First-principles data

With r2SCAN meta-GGA, we obtain for tetragonal GeTi2 [#129] a density of states within about 0.2 eV of the Fermi level of 0.846 states/eV per atom.

With BEEF-vdW, we obtain for Hf2IrPd [C2/m] a density of states within about 0.2 eV of the Fermi level of 0.667 states/eV per atom.

With r2SCAN meta-GGA, we obtain for a P-on-O substitution (site 5 of 5) in orthorhombic perovskite lead zirconate [#55] (site fraction 1/24) a substitution energy of 5.98 eV.

With r²SCAN+D4, we obtain for a free-standing 2D crystal of triclinic Bi3S2Sb3Te7 [#1] (2 monolayers) a hole mass (harmonic mean over directions) of 0.758 m_e.

Calculations on a (110) slab of monoclinic gadolinium pyrogermanate (Gd2Ge2O7) [#12] (film 16.6 angstroms in thickness) with HSEsol yield a net moment of 1.27 μB/atom.

With EAM (force field), we obtain for W4Pt4Ag3Au [I4mm] a bulk modulus of 136 GPa.

With EAM (force field), we obtain for Pt3Cu4Al [R3m] (remark: without LO-TO splitting) a top optical phonon of 278 cm-1.

Calculations on trigonal Nb3O15Sr5V [#156] with r2SCAN meta-GGA yield a volume of 13.0 Å³/atom.

With r2SCAN meta-GGA, we obtain for a (010) slab of BeS2Zn (around 7 Å thick, {110} surface in the parent cubic setting) an electron affinity of 3.01 eV.

With DFT (PBEsol), we obtain for rhombohedral O6PbSr4 [#167] (remark: doubtful: two programs disagree under PBEsol) a hole mass (harmonic mean over directions) of 2.556 m_e.

With DFT (PBEsol), we obtain for a (001) slab of α-silver metavanadate (film 10.6 angstroms in thickness) a surface energy of 0.41 J/m2.

With r2SCAN meta-GGA, we obtain for a neutral Nb-on-Pt antisite (site 1 of 2) in Nb5Pt4Cu [P4/mmm] (40-atom cell) a mean outward shift of the defect site's first shell of neighbours of 0.017 Å and a largest shift of a host atom of 0.070 Å.

With MACE-MPA-0 (machine-learned potential), we obtain for a neutral O vacancy (site 1 of 2) in monoclinic CO3Zr8 [#12] (supercell size: 36 atoms, reference: pure elements) a defect formation energy of 5.42 eV.

Calculations on a Pt-on-Sn substitution in tetragonal CZTSe (Cu2ZnSnSe4) [#121] (site fraction 1/4) with GAM yield a theoretical gap between filled and empty levels of 0.000 eV.

With mTASK, we obtain for orthorhombic TiV5 [#65] a theoretical band gap of 0.00 eV.

Calculations on a neutral In-on-Al antisite defect in tetragonal ordered Hf0.5Zr0.5In0.5Al0.5 [#99] (supercell size: 32 atoms, reference: pure elements) with r2SCAN meta-GGA yield a defect formation energy of 0.41 eV.

With N12, we obtain for a neutral Rb vacancy (site 3 of 3) in monoclinic ordered Rb1.5K0.5CuP [#6] (supercell size: 32 atoms) (remark: doubtful) a net spin moment of the cell of 0.237 μB and a largest spin moment on one atom of 0.025 μB.

Calculations on Cu substituting for Co in IrCoGa2 [P4/mmm] (1 in 8) with r2SCAN meta-GGA yield a density of states within about 0.4 eV of the Fermi level of 0.289 states/eV per atom, a spin polarisation near the Fermi level of 10.36 % and a largest spin moment on one atom of 1.097 μB.

With rev-vdW-DF2, we obtain for a Sb-on-Sn substitution (next to 2 S and 4 Se) in monoclinic HfSSe3Sn [#10] (site fraction 1/4) a substitution energy of 0.38 eV.

Calculations on a (110) slab of tetragonal ordered PbS0.25Se0.5Te0.25 [#123] (film 9.2 angstroms in thickness) with DFT (PBEsol) yield an electron affinity of 3.87 eV.

With LDA+SOC, we obtain for tetragonal ordered TiIn0.8Al0.2 [#123] a density of states within about 0.2 eV of the Fermi level of 0.917 states/eV per atom.

With DFT (PBEsol), we obtain for a (110) slab of cubic MnRuVZn [#216] (film 8.3 angstroms in thickness) (remark: doubtful) a surface energy of 2.26 J/m2.

With DD-RSH-CAM, we obtain for Na3InCl6 [R3] a theoretical widest gap near the Fermi level of 7.175 eV and a theoretical gap between filled and empty levels of 7.175 eV.

With HISS, we obtain for the (100) surface of Fe3Ir [Pmmn] (8.0 Å film) a density of states within about 0.2 eV of the Fermi level of 0.224 states/eV per atom, a spin polarisation near the Fermi level of -23.12 % and a largest spin moment on one atom of 3.340 μB.